DFT results

gas-phase dissociative ionization e⁻ + AlCl2(NMe3) → AlCl2 + NMe3⁺ + 2 e⁻ | PBE0-D3(BJ)//ωB97X-D3(BJ) (remark: not checked against measurements) | thermochemical threshold energy at 0 K: 8.97 eV
gas-phase ion-pair formation e⁻ + PMe2(SMe) → PMe(SMe)⁺ + CH3⁻ + e⁻ | r2SCAN-D4//ωB97X-D3(BJ) (remark: not checked against measurements) | thermochemical threshold energy at 0 K: 9.89 eV
gas-phase ion-pair formation e⁻ + Te(tBu)F → TeF⁻ + tBu⁺ + e⁻ | B2GP-PLYP-D3(BJ)//ωB97X-D3(BJ) (remark: not checked against measurements) | thermochemical threshold energy at 0 K: 6.76 eV
the gas-phase ion-pair formation e⁻ + ZnEt(NHMe) → ZnEt⁻ + NHMe⁺ (rearranged) + e⁻ | ωB97M-V//ωB97X-D3(BJ) (remark: not checked against measurements) | thermochemical threshold energy at 0 K: 8.35 eV
gas-phase dissociative ionization e⁻ + SiMe3I → SiMe2I⁺ + CH3 + 2 e⁻ | PBE0-D3(BJ)//ωB97X-D3(BJ) (remark: not checked against measurements) | thermochemical threshold energy at 0 K: 10.40 eV
gas-phase dissociative electron attachment e⁻ + Mo(O)Et → MoO⁻ + C2H5 | ωB97M-V//ωB97X-D3(BJ) (remark: not checked against measurements; a ground state's spin is unsure) | thermochemical threshold energy at 0 K: 1.52 eV
dissociative (e,2e) reaction of gas-phase ReO(OH) leading to neutral Re(OH) and the O⁺ ion | ωB97M-V//ωB97X-D3(BJ) (remark: not checked against measurements) | thermochemical threshold energy at 0 K: 20.33 eV
the gas-phase ion-pair formation e⁻ + GeH(NMe2) → Ge(NMe2)⁺ + H⁻ + e⁻ | PBE0-D3(BJ)//ωB97X-D3(BJ) (remark: not checked against measurements) | thermochemical threshold energy at 0 K: 8.75 eV
the gas-phase dissociative ionization e⁻ + AsCl2(NEtMe) → AsCl(NEtMe) + Cl⁺ + 2 e⁻ | PBE0-D3(BJ)//ωB97X-D3(BJ) (remark: not checked against measurements) | thermochemical threshold energy at 0 K: 16.30 eV
the gas-phase dissociative ionization e⁻ + RhBr(CO) → RhBr⁺ + CO + 2 e⁻ | CCSD(T)//ωB97X-D3(BJ) (remark: not checked against measurements) | thermochemical threshold energy at 0 K: 10.59 eV
the gas-phase dissociative ionization e⁻ + TiCl2(NH3) → TiCl(NH3) + Cl⁺ + 2 e⁻ | r2SCAN-D4//ωB97X-D3(BJ) (remark: not checked against measurements; a ground state's spin is unsure) | thermochemical threshold energy at 0 K: 18.14 eV
the gas-phase dissociative electron attachment e⁻ + MoCl4Br → MoCl4 + Br⁻ | ωB97M-V//ωB97X-D3(BJ) (remark: not checked against measurements) | thermochemical threshold energy at 0 K: -2.23 eV